formula	system	functional	remark	infrared band strength per cell for out-of-plane polarisation [km/mol]
Q³ α-cristobalite SiO2(101) surface (4.9 SiOH nm⁻²)	band of the C-H stretch of CH bonded to two C and Hf (5 modes per cell) at the reacting site before the step O-Hf(C5H5)(NMe2)(OH)* + H2O → O-Hf(C5H5)(OH)2* + HNMe2 (earlier: HfCp(NMe2)3 binds at O-H and loses NMe2 as HNMe2, then H2O replaces the grafted group's NMe2 with OH, releasing HNMe2), 1.6 nm² cell	rev-vdW-DF2	not checked against measurements	1.6